{"compound": "cubic Sc2O3", "space_group": "Ia-3", "system": "interstitial Si", "method": "HSE06", "remark": "a lower state may be missing; a further charge may be stable; this method missed its lab check", "highest stable charge [e]": 4, "lowest stable charge [e]": -2}
{"compound": "wurtzite AlN", "space_group": "P63mc", "system": "Sc on Al's site", "method": "DD-RSH-CAM", "highest stable charge [e]": 1}
{"compound": "ferroelectric LiNbO3", "space_group": "No. 161", "system": "C incorporated on the Nb sublattice (C_Nb)", "method": "HSE06", "remark": "a further charge may be stable; not checked against measurements", "highest stable charge [e]": 3, "lowest stable charge [e]": -1}
{"compound": "YAG (Y3Al5O12)", "system": "Ru interstitial (Ru_i)", "method": "r²SCAN with HSE06 band edges", "remark": "a lower state may be missing; a further charge may be stable", "highest stable charge [e]": 5, "lowest stable charge [e]": 0.00}
{"compound": "hexagonal BN", "system": "Ce incorporated on the B sublattice (Ce_B)", "method": "HSE06", "remark": "not checked against measurements", "highest stable charge [e]": 1}
{"compound": "monoclinic YAl3N4", "space_group": "No. 8", "system": "Ti incorporated on the Y sublattice (Ti_Y), ordered alloy", "method": "HSE06", "remark": "a further charge may be stable; this method missed its lab check", "highest stable charge [e]": 1, "lowest stable charge [e]": 0.00}
{"compound": "rutile TiO2", "space_group": "No. 136", "system": "Be incorporated on the Ti sublattice (Be_Ti)", "method": "r²SCAN with HSE06 band edges", "highest stable charge [e]": 2, "lowest stable charge [e]": -2}
{"compound": "rutile SnO2", "system": "La incorporated on the Sn sublattice (La_Sn)", "method": "HSE06", "remark": "a lower state may be missing; the carriers may be the host's own; a charge may not be stable; a further charge may be stable; not checked against measurements", "highest stable charge [e]": 1}
{"compound": "Se-site I in free-standing 1T-PtSe2 single layer", "method": "dielectric-dependent range-separated hybrid r²SCAN", "highest stable charge [e]": 1, "lowest stable charge [e]": -1}
{"compound": "orthorhombic Ta3N5", "space_group": "No. 63", "system": "H interstitial (H_i)", "method": "HSE06", "remark": "a lower state may be missing", "highest stable charge [e]": 1, "lowest stable charge [e]": 0.00}
{"compound": "zinc-blende AlAs", "system": "H interstitial (H_i)", "method": "HSE06", "highest stable charge [e]": 1, "lowest stable charge [e]": -1}
{"compound": "zinc-blende InAs", "system": "Mn incorporated on the In sublattice (Mn_In)", "method": "HSE06", "remark": "this method missed its lab check", "highest stable charge [e]": 0.00, "lowest stable charge [e]": -1}
{"compound": "wurtzite CdS", "system": "Zr incorporated on the Cd sublattice (Zr_Cd)", "method": "HSE06", "remark": "a further charge may be stable", "highest stable charge [e]": 2, "lowest stable charge [e]": 0.00}
{"compound": "CaF2", "space_group": "Fm-3m", "system": "interstitial Ni", "method": "HSE06", "remark": "a lower state may be missing; a further charge may be stable; the carriers may be the host's own; a charge may not be stable; this method missed its lab check", "highest stable charge [e]": 3}
{"compound": "monoclinic As2Se3", "space_group": "No. 12", "system": "F interstitial (F_i)", "method": "r²SCAN+rVV10 with HSE06 band edges", "remark": "a lower state may be missing; this method missed its lab check", "highest stable charge [e]": 1, "lowest stable charge [e]": -1}
{"compound": "zinc-blende ZnSe", "space_group": "F-43m", "system": "Si on Se's site", "method": "r²SCAN with HSE06 band edges", "remark": "a further charge may be stable; a charge may not be stable", "highest stable charge [e]": 4}
{"compound": "Sb-for-Ge substitution in suspended single-layer GeS with puckered (phosphorene-like) structure", "method": "dielectric-dependent range-separated hybrid r²SCAN", "highest stable charge [e]": 1, "lowest stable charge [e]": -1}
{"compound": "hexagonal La2O3", "space_group": "P-3m1", "system": "interstitial Cu", "method": "r²SCAN with HSE06 band edges", "remark": "a further charge may be stable; a lower state may be missing", "highest stable charge [e]": 3, "lowest stable charge [e]": -1}
{"compound": "cubic perovskite SrTiO3", "system": "Hf incorporated on the Sr sublattice (Hf_Sr)", "method": "r²SCAN with HSE06 band edges", "remark": "a further charge may be stable", "highest stable charge [e]": 2, "lowest stable charge [e]": 0.00}
{"compound": "cubic GaP", "system": "C incorporated on the P sublattice (C_P)", "method": "HSE06", "remark": "not checked against measurements", "highest stable charge [e]": 0.00, "lowest stable charge [e]": -1}
{"compound": "cubic In3AlAs4", "space_group": "No. 215", "system": "Ti interstitial (Ti_i), ordered alloy", "method": "DD-RSH-CAM", "remark": "a lower state may be missing; a further charge may be stable; this method missed its lab check", "highest stable charge [e]": 3, "lowest stable charge [e]": 0.00}
{"compound": "monoclinic WO3", "space_group": "No. 14", "system": "Ti interstitial (Ti_i)", "method": "r²SCAN with HSE06 band edges", "remark": "a lower state may be missing; a further charge may be stable", "highest stable charge [e]": 4, "lowest stable charge [e]": 0.00}
{"compound": "ferroelectric orthorhombic HfO2", "system": "Ta incorporated on the Hf sublattice (Ta_Hf)", "method": "DD-RSH-CAM", "remark": "a further charge may be stable; this method missed its lab check", "highest stable charge [e]": 1, "lowest stable charge [e]": -5}
{"compound": "tetragonal ZrO2", "space_group": "No. 137", "system": "P incorporated on the O sublattice (P_O)", "method": "DD-RSH-CAM", "remark": "a further charge may be stable; this method missed its lab check", "highest stable charge [e]": 7, "lowest stable charge [e]": -1}
{"compound": "diamond-cubic Ge", "space_group": "Fd-3m", "system": "Mg on Ge's site", "method": "HSE06", "remark": "a further charge may be stable; this method missed its lab check", "highest stable charge [e]": 0.00, "lowest stable charge [e]": -2}
{"compound": "α-stannous oxide", "system": "substitutional erbium on the tin site", "method": "HSE06", "remark": "a further charge may be stable; this method missed its lab check", "highest stable charge [e]": 1, "lowest stable charge [e]": 0.00}
{"compound": "3C-SiC", "space_group": "No. 216", "system": "Zr incorporated on the C sublattice (Zr_C)", "method": "r²SCAN with HSE06 band edges", "remark": "a charge may not be stable", "highest stable charge [e]": 4}
{"compound": "C", "space_group": "Fd-3m", "system": "interstitial Mo", "method": "HSE06", "remark": "a lower state may be missing; this method missed its lab check", "highest stable charge [e]": 1, "lowest stable charge [e]": -1}
{"compound": "3R-MoS2", "system": "C incorporated on the Mo sublattice (C_Mo)", "method": "r²SCAN+rVV10 with HSE06 band edges", "highest stable charge [e]": 0.00, "lowest stable charge [e]": -2}
{"compound": "zinc-blende GaAs", "space_group": "F-43m", "system": "Mn on Ga's site", "method": "r²SCAN with HSE06 band edges", "remark": "a further charge may be stable; this method missed its lab check", "highest stable charge [e]": 0.00, "lowest stable charge [e]": -1}
{"compound": "cristobalite-like GeSe2", "space_group": "I-42d", "system": "Y on Ge's site", "method": "HSE06", "remark": "not checked against measurements", "highest stable charge [e]": 1, "lowest stable charge [e]": -1}
{"compound": "α-quartz GeO2", "space_group": "No. 152", "system": "As interstitial (As_i)", "method": "r²SCAN with HSE06 band edges", "remark": "a lower state may be missing; a charge may not be stable; the carriers may be the host's own", "highest stable charge [e]": 5}